Computed values

Na₃NpO₄(OH)₂ (space group Fdd2) by r2SCAN → formation energy -2.1 eV per atom
KYb(CO₃)₂ (space group C2/c) by r2SCAN → formation energy -2.2 eV per atom
La₇AgMn₈O₂₄ (lanthanum silver manganese oxide) (space group Pm-3m) by r2SCAN+U → formation energy -2.8 eV per atom
Ba₃Co₁₀O₁₇ (barium cobalt oxide) (space group R-3m) by r2SCAN+U → formation energy -1.6 eV per atom
Ba3Ru2O9 (space group R-3c) by r2SCAN → formation energy -2.0 eV per atom
fergusonite NdNbO₄ by r2SCAN → formation energy -3.4 eV per atom
HfGeS (space group P4/nmm) by r2SCAN → formation energy -1.2 eV per atom
CsCeS₂ (cesium cerium sulfide) (space group R-3m) by r2SCAN+rVV10 → formation energy -2.1 eV per atom
NbO2 (space group P21/c) by r2SCAN → formation energy -2.7 eV per atom [expt.: NbO2 (I41/a): formation enthalpy -790 kJ/mol]
Ba2HoInSe5 (space group Cmc21) by r2SCAN+rVV10 → formation energy -1.9 eV per atom
YSc₅N₆ (yttrium scandium nitride) (space group C2/m) by r2SCAN → formation energy -2.1 eV per atom
YbVO4 (space group I41/amd) by r2SCAN → formation energy -3.1 eV per atom
Ba3Y(BO3)3 (space group R-3) by r2SCAN → formation energy -3.2 eV per atom
D019 Mn₃Sn by r2SCAN → formation energy 0.0 eV per atom
YPtAs (space group P63/mmc) by r2SCAN → formation energy -1.4 eV per atom
RbY(SeO₃)Cl₂ (space group P-1) by r2SCAN → formation energy -2.2 eV per atom
Ba₃Ti₃O₆(BO₃)₂ (space group P-62m) by r2SCAN → formation energy -3.2 eV per atom
FeS₂O₆ (space group P-1) by r2SCAN+U → formation energy -1.4 eV per atom
InCrTeO₆ (space group P-31c) by r2SCAN+U → formation energy -1.8 eV per atom
La6MgSn2S14 (space group P3) by r2SCAN → formation energy -1.9 eV per atom
Ag₂FeGeSe₄ (space group Pmn2₁) by r2SCAN → formation energy -0.3 eV per atom [expt.: Ag2FeGeSe4 (phase not stated): formation enthalpy -228.7 kJ/mol (298 K, first of two phase regions, EMF of galvanic cells)]
CuCoSnS₄ (copper cobalt tin sulfide) (space group Imma) by r2SCAN → formation energy -0.5 eV per atom
Li2BeCl4 (space group Pnma) by r2SCAN → formation energy -1.9 eV per atom [expt.: Li2BeCl4 (phase not stated): formation enthalpy -1320 kJ/mol (298 K)]
Lu₅Y₃O₁₂ (lutetium yttrium oxide) (space group I2₁2₁2₁) by r2SCAN → formation energy -3.9 eV per atom